First-principles data

According to PBEsol on rescaled r2SCAN geometries, cleavage through a sheet of Ca on Ir sites in the (111) plane of Ir [Fm-3m] (3.91 Ca per nm² or 1 per 4 primitive cells of the plane, neutral cell, cut between atomic planes 2.22 Å apart) (remark: not checked against measurements) has a change in the rigid work of separation per Ca atom (from the pure crystal's) of -0.61 eV, a peak traction (in rigid separation, estimated at r2SCAN's peak opening) of 38.9 GPa and a relative change in the peak traction (from the pure crystal's, estimated at r2SCAN's peak opening) of -13.0 %.